r2SCAN+rVV10 predicts that Ta₂PtSe₂S₄ (space group C2/m, monoclinic) has a G-modulus of 25.4 GPa, an elastic modulus of 64.3 GPa, a lateral contraction ratio ν of 0.27, a ρ of 7.64 g/cm³, a bulk modulus (K) of 34.4 GPa and an elastic anisotropy (universal index) of 4.1.